Computed values

Rb<sub>2</sub>CaCdCl<sub>6</sub> (P4/mmm) | SevenNet-l3i5+D3(BJ) (machine-learned potential) | energy of mixing ΔE<sub>mix</sub> (reference states: RbCaCl<sub>3</sub> and RbCdCl<sub>3</sub>, both in space group Pm-3m): 2.423 meV per atom